Calculated properties

Within r²SCAN, YNiO3 (Pnma) is found to have a first-neighbor distance r(Ni–O) of 1.92 Å and a first-neighbor distance r(Y–O) of 2.24 Å. Within HSE06+SOC, hole transport in Al1 O4 P1 (P21) is found to have a Seebeck coefficient S at T = 300 K and doping concentration 1e+18 cm⁻³ of 707 uV/K, a Seebeck coefficient S at T = 300 K and doping concentration 1e+19 cm⁻³ of 508 uV/K, a Seebeck coefficient S at T = 300 K and doping concentration 1e+20 cm⁻³ of 310 uV/K and a Seebeck coefficient S at T = 300 K and doping concentration 1e+21 cm⁻³ of 121 uV/K.